First-principles data

initially bare diamond(100), with symmetric dimers (2×1), then modified (added F: 15.8 per nm²), recoil ejection of F from the surface, kick along the outward normal to the F atom, which has 1 F-C bond to the surface and is outermost, 1.01 nm² cell at 0 K, one trajectory after a recoil of 5.482 eV
functional: r2SCAN molecular dynamics
restoring force on the fluorine atom at t = 7.74 fs: 4.69 eV/Å
restoring force on the fluorine atom at t = 18.48 fs: 3.52 eV/Å
restoring force on the fluorine atom at t = 36.38 fs: 0.72 eV/Å
restoring force on the fluorine atom at t = 59.78 fs: 0.28 eV/Å
restoring force on the fluorine atom at t = 88.37 fs: 0.09 eV/Å